Simulation summary

Task: estimate the HISS result for an interfacial N dangling bond backed by two Si and one Al, with F added, in Si3N4 on the polar faces of Al0.25Ga0.75N (within amorphous Si3N4, 1.1 Å from interface 1 (Al0.25Ga0.75N (0001), metal face, against Si3N4)) (remark: one site in one model; a lower structure may be missing; the passivant doesn't stay bonded at the defect; the defect moves or rebonds away from this site; a nearby site is lower; a lower state of another sort isn't counted; the same calculation in HSE06 missed its lab check).
Answer: 0/-1 trap level above the Al0.25Ga0.75N valence band edge 1.46 eV

Task: estimate the r²SCAN result for a gallium vacancy near the interface of SiO2 with the two polar faces of Al0.25Ga0.75N (interface 2: N-polar Al0.25Ga0.75N(000-1) against SiO2, site 3.9 Å into Al0.25Ga0.75N with 4 N neighbours) (remark: one site in one model; the same calculation in HSE06 missed its lab check).
Answer: 0/-1 trap level above the Al0.25Ga0.75N valence band edge 1.02 eV

Task: estimate the HISS result for the Ga_Al substitutional defect near the Al2O3/Al0.25Ga0.75N(0001) interface (0.9 Å into amorphous Al2O3 from interface 2 (N face, (000-1), of Al0.25Ga0.75N), site bonded to 1 N + 3 O) (remark: one site in one model; one charge is only metastable; the glass itself may hold the carrier; the same calculation in HSE06 missed its lab check).
Answer: +1/0 trap level above the Al0.25Ga0.75N valence band edge -0.08 eV